{"formula": "PtPdLaSr", "sg": "Amm2", "xc": "r²SCAN", "interband part of Im ε(ω) at a photon energy of 0.5 eV": 40, "interband part of Im ε(ω) at a photon energy of 0.75 eV": 23, "interband part of Im ε(ω) at a photon energy of 1 eV": 12, "interband part of Im ε(ω) at a photon energy of 1.25 eV": 15, "interband part of Im ε(ω) at a photon energy of 1.5 eV": 20, "interband part of Im ε(ω) at a photon energy of 2 eV": 12}
{"formula": "Al3Ba3P5", "sg": "R-3c", "xc": "r2SCAN+rVV10 shifted to the HSE06 gap", "long-wavelength limit of the optical refractive index n_∞": 2.73, "high-frequency dielectric constant ε_∞": 7.47, "n at 589 nm": 3.11, "Δn (long-wavelength limit)": 0.014, "birefringence value (Δn) at λ = 589 nm": 0.048, "photon energy at which the direct absorption coefficient reaches 1 μm⁻¹ [eV]": 2.26}
{"formula": "PdMgAgF6", "sg": "C2/c", "xc": "r²SCAN", "heat of formation [eV per atom]": -2.2}
{"formula": "Ba6Si2Sb", "sg": "Immm", "xc": "r²SCAN", "total DOS at the Fermi energy calculated with SOC [per eV per atom]": 0.33}
{"formula": "Cr2LiCs3Cl9", "sg": "C2/m", "xc": "r2SCAN+U+rVV10", "nearest-neighbour Cr–Cl distance [angstrom]": 2.35, "nearest-neighbour Li–Cl distance [angstrom]": 2.54, "nearest-neighbour Cs–Cl distance [angstrom]": 3.49}
{"formula": "ReFr2I6", "sg": "Fm-3m", "xc": "r2SCAN+rVV10", "electric field gradient V_zz at Fr [×10²¹ V/m²]": 0.11, "(V_xx − V_yy)/V_zz at the Fr site": 0.00, "electric field gradient V_zz at I [×10²¹ V/m²]": 49.3, "(V_xx − V_yy)/V_zz at the I site": 0.00, "absolute value of eQV_zz/h at the iodine nucleus [MHz]": 821, "position of the highest-frequency peak in the iodine NQR spectrum [MHz]": 246}
{"formula": "manganese disulfate", "sg": "C2/m", "xc": "r2SCAN+U+rVV10", "bulk modulus of elasticity [GPa]": 17.1}
{"formula": "NpSr2Na2O6", "sg": "C2/m", "xc": "r2SCAN+U", "atomic volume [Å³/atom]": 17}
{"formula": "Cu11Sr3", "sg": "Immm", "xc": "r²SCAN", "interband part of Im ε(ω) at a photon energy of 3 eV": 6.8, "interband part of Im ε(ω) at a photon energy of 5 eV": 3.9}
{"formula": "Ga5CoY3", "sg": "P-62m", "xc": "r²SCAN", "unscreened Drude plasma energy [eV]": 2.98, "smallest eigenvalue of the unscreened plasma frequency tensor [eV]": 2.80, "lowest volume plasmon energy E_p [eV]": 14.32, "solar absorptivity of the opaque material [%]": 46, "visible transmittance T_vis at a film thickness of 10 nm [%]": 21, "bandwidth of hyperbolic dispersion [eV]": 0.00}
{"formula": "AlZnLa3S7", "sg": "P6_3", "xc": "r2SCAN shifted to the HSE06 gap", "photon energy at which the direct absorption coefficient reaches 1 μm⁻¹ [eV]": 3.61, "calculated absorption threshold measured from the band-gap energy [eV]": 0.29, "photon energy at which the direct absorption coefficient reaches 10 μm⁻¹ [eV]": 4.05, "absorption coefficient at 589 nm from direct transitions [per μm]": 0.00, "ideal solar cell efficiency for a 0.5 μm thick absorber with direct absorption only [%]": 0.7}
{"formula": "GaNaH3BP2O10", "sg": "C2/c", "xc": "r²SCAN", "energy spacing of the two uppermost valence bands [eV]": 0.00}
{"formula": "IrSrO4", "sg": "C2/c", "xc": "HSE", "calculated band-gap energy [eV]": 1.9}
{"formula": "GaRhMnTa", "sg": "F-43m", "xc": "HSE", "calculated direct band gap [eV]": 1.41, "calculated band gap including spin-orbit coupling [eV]": 0.75, "calculated spin-orbit-corrected direct band-gap energy [eV]": 1.31}
{"formula": "CuRhSi", "sg": "P4/nmm", "xc": "r²SCAN", "L* value": 79, "colour parameter a*": 0.00, "colour coordinate b*": -2, "CIE 1976 a,b chroma": 2}
{"formula": "nickel(II) diselenite", "sg": "C2/c", "xc": "HSE", "calculated band-gap energy [eV]": 4.5}